Calculated properties

Task: estimate the LAK on r²SCAN geometries result for an O atom (bonded to 1 Ga and 2 Zn; 2.81 Å from the defect) at interstitial H (charge -1; as H on metal; nearest metals Zn at 1.6 Å, Zn at 1.8 Å, Zn at 3.3 Å, Ga at 3.4 Å and Ga at 3.7 Å) in underdense amorphous InGaZnO$_4$ of density 5.24 g/cm³ (remark: such values missed their lab check; a learned potential made the glass; usually not the lowest form at this charge; the sign means little, as η is near 1).
Answer: ¹⁷O QCC (C_Q) 3.93 MHz